Relaxed structures from a DFT study of the reaction Br* + H* → HBr (ligand's removal by adsorbed hydrogen; following HBr → Br* + H*) on bare Al(111)

They can include metastable forms and reference structures, such as a clean host or a free molecule. Learned potentials proposed many of the starting structures, and made any amorphous part.

A slab (Al64BrH), relaxed in r2SCAN+rVV10 with the first 32 atoms held:
66
Lattice="11.281 0 0 -5.6405 9.7696 0 0 0 22.5" pbc="T T F"
Al 0 1.628 6
Al 2.82 1.628 6
Al 5.641 1.628 6
Al 8.461 1.628 6
Al -1.41 4.071 6
Al 1.41 4.071 6
Al 4.23 4.071 6
Al 7.051 4.071 6
Al -2.82 6.513 6
Al 0 6.513 6
Al 2.82 6.513 6
Al 5.641 6.513 6
Al -4.23 8.956 6
Al -1.41 8.956 6
Al 1.41 8.956 6
Al 4.23 8.956 6
Al 1.41 0.814 8.303
Al 4.23 0.814 8.303
Al 7.051 0.814 8.303
Al 9.871 0.814 8.303
Al 0 3.257 8.303
Al 2.82 3.257 8.303
Al 5.64 3.257 8.303
Al 8.461 3.257 8.303
Al -1.41 5.699 8.303
Al 1.41 5.699 8.303
Al 4.23 5.699 8.303
Al 7.051 5.699 8.303
Al -2.82 8.141 8.303
Al 0 8.141 8.303
Al 2.82 8.141 8.303
Al 5.641 8.141 8.303
Al 2.82 0.031 10.613
Al 5.64 0.008 10.556
Al 8.462 0.008 10.559
Al 1.432 2.419 10.582
Al 4.203 2.434 10.606
Al -1.409 2.455 10.58
Al 7.052 2.462 10.579
Al -2.819 4.894 10.592
Al -0.004 4.904 10.573
Al 2.82 4.902 10.565
Al 5.646 4.892 10.59
Al -4.223 7.329 10.585
Al -1.402 7.32 10.582
Al 1.412 7.301 10.637
Al 4.221 7.322 10.578
Al -5.637 9.768 10.57
Al 1.409 4.022 12.783
Al 1.417 9.009 12.826
Al -0.017 1.608 12.86
Al 5.65 1.644 12.867
Al 8.466 1.65 12.884
Al -1.404 4.081 12.892
Al 4.228 4.09 12.867
Al 7.058 4.086 12.903
Al -2.81 6.514 12.911
Al 5.634 6.519 12.903
Al -4.239 8.941 12.868
Al -1.386 8.948 12.865
Al 4.218 8.958 12.875
Al -0.004 6.518 12.997
Al 2.831 6.522 13.004
Al 2.83 1.611 13.215
H 2.783 1.616 14.83
Br 1.456 6.451 15.24

A slab (Al64BrH), relaxed in r2SCAN+rVV10 with the first 32 atoms held:
66
Lattice="11.281 0 0 -5.6405 9.7696 0 0 0 22.5" pbc="T T F"
Al 0 1.628 6
Al 2.82 1.628 6
Al 5.641 1.628 6
Al 8.461 1.628 6
Al -1.41 4.071 6
Al 1.41 4.071 6
Al 4.23 4.071 6
Al 7.051 4.071 6
Al -2.82 6.513 6
Al 0 6.513 6
Al 2.82 6.513 6
Al 5.641 6.513 6
Al -4.23 8.956 6
Al -1.41 8.956 6
Al 1.41 8.956 6
Al 4.23 8.956 6
Al 1.41 0.814 8.303
Al 4.23 0.814 8.303
Al 7.051 0.814 8.303
Al 9.871 0.814 8.303
Al 0 3.257 8.303
Al 2.82 3.257 8.303
Al 5.64 3.257 8.303
Al 8.461 3.257 8.303
Al -1.41 5.699 8.303
Al 1.41 5.699 8.303
Al 4.23 5.699 8.303
Al 7.051 5.699 8.303
Al -2.82 8.141 8.303
Al 0 8.141 8.303
Al 2.82 8.141 8.303
Al 5.641 8.141 8.303
Al 0.003 0 10.565
Al 2.819 0.028 10.604
Al 5.637 -0.001 10.565
Al 8.461 0.005 10.558
Al -1.411 2.449 10.577
Al 1.436 2.429 10.605
Al 4.204 2.428 10.604
Al 7.052 2.449 10.578
Al -2.821 4.884 10.577
Al -0.008 4.882 10.567
Al 2.82 4.907 10.585
Al 5.649 4.881 10.566
Al -4.226 7.326 10.577
Al -1.415 7.325 10.578
Al 1.432 7.313 10.593
Al 4.208 7.313 10.595
Al 1.395 4.084 12.846
Al 4.246 4.081 12.842
Al 1.413 8.968 12.848
Al 4.231 8.972 12.847
Al -0.016 1.629 12.864
Al 5.655 1.625 12.866
Al 8.459 1.635 12.882
Al -1.423 4.071 12.886
Al 7.06 4.072 12.89
Al -2.819 6.507 12.89
Al -0.011 6.509 12.863
Al 5.656 6.51 12.856
Al -4.238 8.948 12.869
Al -1.405 8.949 12.865
Al 2.82 1.627 13.193
Al 2.824 6.519 13.171
H 2.819 1.644 14.807
Br 2.907 6.616 15.539

A slab (Al64BrH), relaxed in r2SCAN+rVV10 with the first 32 atoms held:
66
Lattice="11.281 0 0 -5.6405 9.7696 0 0 0 22.5" pbc="T T F"
Al 0 1.628 6
Al 2.82 1.628 6
Al 5.641 1.628 6
Al 8.461 1.628 6
Al -1.41 4.071 6
Al 1.41 4.071 6
Al 4.23 4.071 6
Al 7.051 4.071 6
Al -2.82 6.513 6
Al 0 6.513 6
Al 2.82 6.513 6
Al 5.641 6.513 6
Al -4.23 8.956 6
Al -1.41 8.956 6
Al 1.41 8.956 6
Al 4.23 8.956 6
Al 1.41 0.814 8.303
Al 4.23 0.814 8.303
Al 7.051 0.814 8.303
Al 9.871 0.814 8.303
Al 0 3.257 8.303
Al 2.82 3.257 8.303
Al 5.64 3.257 8.303
Al 8.461 3.257 8.303
Al -1.41 5.699 8.303
Al 1.41 5.699 8.303
Al 4.23 5.699 8.303
Al 7.051 5.699 8.303
Al -2.82 8.141 8.303
Al 0 8.141 8.303
Al 2.82 8.141 8.303
Al 5.641 8.141 8.303
Al 2.821 0.028 10.602
Al 5.641 -0.001 10.565
Al 1.435 2.428 10.588
Al 4.204 2.427 10.605
Al 7.048 2.444 10.561
Al -1.411 2.472 10.6
Al -2.798 4.872 10.594
Al -0.024 4.871 10.595
Al 2.822 4.889 10.568
Al 5.643 4.887 10.575
Al -1.413 7.326 10.565
Al 1.414 7.325 10.576
Al 4.231 7.329 10.577
Al 7.051 7.324 10.577
Al 2.824 9.767 10.575
Al 5.638 9.768 10.569
Al 0.003 1.611 12.842
Al 1.423 4.079 12.841
Al 5.654 1.62 12.86
Al 8.451 1.614 12.854
Al 4.237 4.087 12.865
Al 7.043 4.068 12.853
Al -2.819 6.518 12.859
Al 0.005 6.522 12.861
Al 2.829 6.522 12.884
Al 5.638 6.518 12.887
Al -4.237 8.944 12.865
Al -1.395 8.949 12.86
Al 1.418 8.949 12.883
Al 4.229 8.952 12.894
Al 2.827 1.625 13.197
Al -1.412 4.071 13.168
H 2.842 1.632 14.811
Br -1.422 3.945 15.536

A slab (Al64BrH), relaxed in r2SCAN+rVV10 with the first 32 atoms held:
66
Lattice="11.281 0 0 -5.6405 9.7696 0 0 0 22.5" pbc="T T F"
Al 0 1.628 6
Al 2.82 1.628 6
Al 5.64 1.628 6
Al 8.461 1.628 6
Al -1.41 4.071 6
Al 1.41 4.071 6
Al 4.23 4.071 6
Al 7.051 4.071 6
Al -2.82 6.513 6
Al 0 6.513 6
Al 2.82 6.513 6
Al 5.64 6.513 6
Al -4.23 8.956 6
Al -1.41 8.956 6
Al 1.41 8.956 6
Al 4.23 8.956 6
Al 1.41 0.814 8.303
Al 4.23 0.814 8.303
Al 7.051 0.814 8.303
Al 9.871 0.814 8.303
Al 0 3.257 8.303
Al 2.82 3.257 8.303
Al 5.64 3.257 8.303
Al 8.461 3.257 8.303
Al -1.41 5.699 8.303
Al 1.41 5.699 8.303
Al 4.23 5.699 8.303
Al 7.051 5.699 8.303
Al -2.82 8.141 8.303
Al 0 8.141 8.303
Al 2.82 8.141 8.303
Al 5.64 8.141 8.303
Al 2.82 0.03 10.604
Al 5.641 0 10.566
Al 1.435 2.428 10.592
Al 4.205 2.428 10.604
Al 7.049 2.445 10.563
Al -1.411 2.47 10.596
Al -2.797 4.871 10.597
Al -0.026 4.871 10.599
Al 2.82 4.888 10.57
Al 5.644 4.887 10.576
Al -1.413 7.328 10.562
Al 1.414 7.325 10.576
Al 4.23 7.327 10.578
Al 7.051 7.324 10.576
Al 2.824 9.767 10.576
Al 5.637 9.767 10.57
Al -0.002 1.615 12.845
Al 1.423 4.079 12.845
Al 5.653 1.619 12.86
Al 8.454 1.618 12.859
Al 4.236 4.085 12.866
Al 7.044 4.068 12.857
Al -2.822 6.521 12.856
Al 0.007 6.527 12.857
Al 2.826 6.52 12.889
Al 5.638 6.515 12.888
Al -4.241 8.944 12.866
Al -1.397 8.948 12.86
Al 4.227 8.946 12.889
Al 1.418 8.952 12.883
Al 2.826 1.625 13.198
Al -1.412 4.071 13.167
H 2.844 1.613 14.812
Br -1.414 4.077 15.54

A slab (Al64BrH), relaxed in r2SCAN+rVV10 with the first 32 atoms held:
66
Lattice="11.281 0 0 -5.6405 9.7696 0 0 0 22.5" pbc="T T F"
Al 0 1.628 6
Al 2.82 1.628 6
Al 5.641 1.628 6
Al 8.461 1.628 6
Al -1.41 4.071 6
Al 1.41 4.071 6
Al 4.23 4.071 6
Al 7.051 4.071 6
Al -2.82 6.513 6
Al 0 6.513 6
Al 2.82 6.513 6
Al 5.641 6.513 6
Al -4.23 8.956 6
Al -1.41 8.956 6
Al 1.41 8.956 6
Al 4.23 8.956 6
Al 1.41 0.814 8.303
Al 4.23 0.814 8.303
Al 7.051 0.814 8.303
Al 9.871 0.814 8.303
Al 0 3.257 8.303
Al 2.82 3.257 8.303
Al 5.64 3.257 8.303
Al 8.461 3.257 8.303
Al -1.41 5.699 8.303
Al 1.41 5.699 8.303
Al 4.23 5.699 8.303
Al 7.051 5.699 8.303
Al -2.82 8.141 8.303
Al 0 8.141 8.303
Al 2.82 8.141 8.303
Al 5.641 8.141 8.303
Al 0.004 0 10.564
Al 2.82 0.028 10.603
Al 5.637 -0.001 10.565
Al 8.461 0.005 10.557
Al -1.411 2.448 10.578
Al 1.437 2.429 10.606
Al 4.204 2.428 10.604
Al 7.052 2.449 10.579
Al -2.821 4.884 10.578
Al -0.008 4.882 10.568
Al 2.82 4.906 10.584
Al 5.649 4.881 10.566
Al -4.226 7.326 10.577
Al -1.414 7.325 10.577
Al 1.432 7.312 10.594
Al 4.207 7.312 10.595
Al 1.396 4.086 12.847
Al 4.244 4.084 12.843
Al 1.412 8.968 12.846
Al 4.234 8.971 12.843
Al -0.016 1.628 12.865
Al 5.655 1.626 12.866
Al 8.459 1.628 12.887
Al -1.426 4.068 12.885
Al 7.059 4.071 12.889
Al -2.82 6.506 12.889
Al -0.013 6.51 12.862
Al 5.656 6.509 12.858
Al -4.238 8.947 12.869
Al -1.404 8.948 12.867
Al 2.821 1.624 13.191
Al 2.821 6.519 13.176
H 2.813 1.655 14.805
Br 2.845 6.655 15.543
